DFT results

r²SCAN predicts that TcRb$_{3}$H$_{8}$ (I$\bar{4}$2m, no. 121) has an effective mass of conduction electrons within the a–b plane of 2.5 m₀ and an electron effective mass m$_{e}$* along the c direction of 1.0 m₀. r²SCAN predicts that Sc3Zr3NiTe2 (P-62m) has a number of electrons in occupied 5s states per Te atom of 1.6, an occupied Te 5s band center relative to the Fermi level of -13.02 eV, a number of electrons in occupied 5p states per Te atom of 4.3 and an occupied Te 5p band center relative to the Fermi level of -4.96 eV.